r2SCAN+rVV10 predicts that amorphous Ti38Ge33Ta29 oxide (remark: a learned potential made the glass; this method failed its lab check; its conductivities tend to be low) has an Allen–Feldman (AF) thermal conductivity at T = 300 K of 0.723 W/mK and a thermal diffusivity D at T = 300 K of 0.335 mm²/s.
r2SCAN+rVV10 predicts that amorphous Si77N18C5 at 2.630 g/cm³ (remark: a learned potential made the glass; this method failed its lab check; its conductivities tend to be low) has an Allen–Feldman (AF) thermal conductivity at T = 300 K of 0.832 W/mK and a thermal diffusivity D at T = 300 K of 0.439 mm²/s.
r2SCAN+rVV10 gives amorphous Si52N25C23 at 2.590 g/cm³ (remark: a learned potential made the glass; this method failed its lab check; its conductivities tend to be low) an Allen–Feldman (AF) thermal conductivity at T = 300 K of 1.14 W/mK and a thermal diffusivity D at T = 300 K of 0.591 mm²/s.
r2SCAN+rVV10 gives amorphous (Al2O3)0.333(TiO2)0.667 (remark: a learned potential made the glass; this method failed its lab check; its conductivities tend to be low) an Allen–Feldman (AF) thermal conductivity at T = 300 K of 1.34 W/mK and a thermal diffusivity D at T = 300 K of 0.509 mm²/s.
r2SCAN+rVV10 predicts that amorphous (ZrO2)0.6(WO3)0.4 (remark: a learned potential made the glass; this method failed its lab check; its conductivities tend to be low) has an Allen–Feldman (AF) thermal conductivity at T = 300 K of 0.728 W/mK and a thermal diffusivity D at T = 300 K of 0.329 mm²/s.
r2SCAN+rVV10 gives amorphous Si54Mg46 oxynitride with 38% N (remark: a learned potential made the glass; this method failed its lab check; its conductivities tend to be low) an Allen–Feldman (AF) thermal conductivity at T = 300 K of 1.22 W/mK and a thermal diffusivity D at T = 300 K of 0.535 mm²/s.
r2SCAN+rVV10 gives amorphous (ZnO)0.56(SiO2)0.3(SnO2)0.14 (remark: a learned potential made the glass; this method failed its lab check; its conductivities tend to be low) an Allen–Feldman (AF) thermal conductivity at T = 300 K of 0.691 W/mK and a thermal diffusivity D at T = 300 K of 0.290 mm²/s.
r2SCAN+rVV10 predicts that amorphous Zn65Mg21Ga7W7 oxide (remark: a learned potential made the glass; this method failed its lab check; its conductivities tend to be low) has an Allen–Feldman (AF) thermal conductivity at T = 300 K of 0.761 W/mK and a thermal diffusivity D at T = 300 K of 0.283 mm²/s.
r2SCAN+rVV10 gives amorphous Ge17As8Se75 (remark: a learned potential made the glass; this method failed its lab check; its conductivities tend to be low) an Allen–Feldman (AF) thermal conductivity at T = 300 K of 0.132 W/mK and a thermal diffusivity D at T = 300 K of 0.104 mm²/s.
r2SCAN+rVV10 predicts that amorphous Sn44In36W20 oxide (remark: a learned potential made the glass; this method failed its lab check; its conductivities tend to be low) has an Allen–Feldman (AF) thermal conductivity at T = 300 K of 0.680 W/mK and a thermal diffusivity D at T = 300 K of 0.290 mm²/s.
r2SCAN+rVV10 gives amorphous Ti73Pb27 oxide (remark: a learned potential made the glass; this method failed its lab check; its conductivities tend to be low) an Allen–Feldman (AF) thermal conductivity at T = 300 K of 0.847 W/mK and a thermal diffusivity D at T = 300 K of 0.353 mm²/s.
r2SCAN+rVV10 predicts that amorphous Ga22Ge15Se63 (remark: a learned potential made the glass; this method failed its lab check; its conductivities tend to be low) has an Allen–Feldman (AF) thermal conductivity at T = 300 K of 0.190 W/mK and a thermal diffusivity D at T = 300 K of 0.136 mm²/s.